Simulation summary

When one impact of a neutral 50 eV Ar atom on β-Si3N4(0001) with 6.0 NH2 and 6.0 NH per nm² (incident along the normal, on a line that passes 1.55 Å from H 0.1 Å above the top and 0.40 Å from H 0.8 Å below the top, slab at 0 K, depths below the host's highest atom, negative above it) is calculated with r2SCAN molecular dynamics (remark: one trajectory, not a mean), the kinetic energy of the projectile (at 23.1 fs) is 20.80 eV, the kinetic energy of the projectile (at 30.2 fs) is 11.09 eV, the kinetic energy of the projectile (at 65.7 fs) is 0.89 eV, the kinetic energy of the projectile (at 105.5 fs) is 3.50 eV, the kinetic energy of the projectile (at 146.9 fs) is 4.88 eV and the kinetic energy of the projectile (at 171.7 fs) is 5.13 eV.
We ran r2SCAN molecular dynamics on one impact of a neutral 50 eV Ar atom on clean (100) surface of TiN (incident at 75° from the normal, on a line that passes 1.24 Å from N at the top and 1.97 Å from Ti 0.2 Å below the top, slab at 0 K, depths below the host's highest atom, negative above it) (remark: one trajectory, not a mean) and found that its kinetic energy of the projectile (at 0.8 fs) is 50.02 eV, its kinetic energy of the projectile (at 5 fs) is 50.01 eV, its kinetic energy of the projectile (at 9.2 fs) is 50.01 eV, its kinetic energy of the projectile (at 13.4 fs) is 49.97 eV, its kinetic energy of the projectile (at 17.6 fs) is 49.96 eV and its kinetic energy of the projectile (at 21.8 fs) is 49.96 eV.